C40 vanadium disilicide (-4.5% isotropic strain within the (101̄0) plane) was studied in PET-OMat-S (machine-learned potential), where its ΔE vs. the undeformed cell equals 78.31 meV per atom and its avg. in-plane stress (+ = tension) equals -23.20 GPa. TiMoTe₄ in P4/mmm, No. 123 ((001) plane strained biaxially by +1.5%, remaining dimensions unchanged) was studied in PBEsol, where its magnetic moment equals 0.42 μB per atom.